First-principles data

(La, Ga) co-substituted perovskite SrTiO3 (2 La on Sr sites and 2 Ga on Ti sites per 8 formula units), one quasi-random cell, stress-free, space group Amm2 | r2SCAN+rVV10 (remark: not checked against measurements; its symmetry isn't settled) | effective CN of Sr atoms: 11.0 | largest Sr displacement magnitude u_max from ideal positions: 0.08 angstrom | average Ti bond length: 1.950 angstrom | shortest bond distance involving titanium: 1.897 angstrom | effective CN of Ti atoms: 6 | largest Ti displacement magnitude u_max from ideal positions: 0.04 angstrom
vacancy-compensated Sr-doped ZrO2 in the antipolar Pbca structure, 3.12% Sr on cation sites, 1.56% V_O on O sites, Zr31SrO63 SQS supercell, one configuration, matched to the polar phase's (001) plane at +2% biaxial strain, own lowest-energy orientation | r2SCAN+rVV10 | average effective coordination number of Sr: 6.3 | average bond length of Sr: 2.482 angstrom | average effective coordination number of Zr: 6.6 | average bond length of Zr: 2.155 angstrom | average effective coordination number of O: 3.3 | average bond length of O: 2.155 angstrom